At the PBE level, Ge2Zr(010) surface (Cmcm, #63) (d_slab = 22.3 Å) shows a work function of 4.16 eV.
At the PBE level, ordered InP0.5Sb0.5(11-20) surface (P3m1, #156) (d_slab = 8.9 Å) shows a mean distance to the nearest neighbour of 2.629 Å, a distance between the film's outermost nuclei of 7.729 Å and a shortest distance between two atoms of 2.531 Å.
According to HSE06@PBE, OSeZr (P4/nmm, #129) has a calculated band gap of 1.59 eV.
According to MACE-MPA-0 (machine-learned potential), a neutral Ni-on-Al antisite in NiAl (R-3m) (under +1.6% of biaxial strain in the (0001) plane ({111} on the underlying cubic axes), 32-atom cell, Al-rich) has a formation energy of 1.17 eV.
According to r²SCAN+D3(BJ), an ultrathin sheet of S8Sn3Zr (P2/m, #10) (layer count 1) has an electron affinity of 5.82 eV.
According to PET-OMAD-S (machine-learned potential), a tungsten-for-titanium substitution in Co2NiSi5Ti (Imm2, #44) (1 out of 4) has a substitution energy of 1.31 eV.
At the LDA level, a scandium-for-titanium substitution (site 3 of 3) in PtSi4Ti3 (Pm, #6) (1 out of 12) (remark: doubtful: it includes the strain energy of another functional's geometry) shows a substitution energy of -0.10 eV.
According to PBE, a (001)-oriented film of O2V (thickness ≈ 7 Å, Ti substituted for the outermost V) has a magnetic moment of 0.20 μB/atom.
According to PBE, V4Co2Ni2SiGe3 (Fmm2) has a formation energy of -0.33 eV/atom.
According to LDA (VWN)+SOC, the (001) surface of In (I4/mmm) (14.0 Å film) has a density of states within about 0.2 eV of the Fermi level of 0.506 states/eV per atom.
At the PBEsol level, a germanium-for-indium substitution in InSb (P3m1, #156) (1 out of 18) (remark: doubtful) shows a substitution energy of 0.77 eV.
According to PBE, a neutral potassium monovacancy in ordered Na0.5K0.5Cl (R-3m, #166) (28-atom simulation cell, with respect to the elemental phases) has a formation energy of 4.96 eV.
According to r²SCAN+D3(BJ), AsIn5NP3(010) surface (Imm2, #44) (d_slab = 6.1 Å) has a surface energy of 0.90 J/m2.
According to PBEsol, AgAu3In(11-20) surface (P3m1, #156) (d_slab = 4.6 Å) (remark: doubtful: it includes the strain energy of another functional's geometry) has a surface energy of 0.84 J/m2.
According to PBEsol, AlAs2Ga2P (Pm, #6) has a calculated widest gap near the Fermi level of 1.005 eV and a calculated gap between filled and empty levels of 1.005 eV.
At the r²SCAN level, the (111) surface of HfRh3 (Pm-3m) (9.0 Å film) shows a mean distance to the nearest neighbour of 2.683 Å, a distance between the film's outermost nuclei of 6.676 Å and a shortest distance between two atoms of 2.678 Å.
At the PBE level, ordered Si0.5Sn0.5(001) surface (Pmma, #51) (slab thickness 6.1 Å, H-passivated) shows an ionization potential of 5.06 eV.
At the PBE level, neutral boron in an interstitial position in CN5Ti6 (Cmmm, #65) (24-atom simulation cell, with respect to the elemental phases) shows a formation energy of 4.56 eV.
According to PBE, a (11-20)-oriented film of CSi5 (t_film ≈ 7 Å, surface ∥ parent {110}_cubic) has a calculated band gap of 0.00 eV.
At the PBEsol level, a zinc-for-indium substitution (3-fold site) in GaInO3 (R3, #146) (dopant: Zn, 12.5%) shows a lattice constant a of 5.325 Å, a lattice constant c of 13.94 Å, a mean distance from the doped site to its 3 nearest neighbours of 1.914 Å and a change in volume per atom of -1.426 %.
At the HSE06 level, Mg3Zn2O5 (R-3m) shows a calculated band gap of 4.43 eV.
At the rVV10 level, Al5BN6 (P-62m) shows a calculated band gap of 2.14 eV.
At the SevenNet-l3i5 (machine-learned potential) level, neutral antisite zinc on the tin sublattice in AsPSnZn (R3m, #160) (28-atom simulation cell, with respect to the elemental phases) shows a formation energy of 0.01 eV.
At the r²SCAN level, neutral antisite carbon on the silicon sublattice (next to 1 C) in CGeSi2 (R3m, #160) (28-atom simulation cell) shows a density of states within about 0.4 eV of the Fermi level of 0.037 states/eV per atom.